Computed values

Calculations on CuBiTe2 in I-42d with DFT-LDA yield an energy of formation of 0.1 eV/atom. In experiments on CuBiTe2 (phase not stated), the formation enthalpy is -61.3 kJ/mol (298 K, EMF).